DFT results

1. Ba₃MgO₄ [Pmmm, no. 47]: HSE06 volume 18.4 Å³/atom
2. AuCu₄Ag [F4̄3m, no. 216]: r²SCAN formation energy 0.03 eV/atom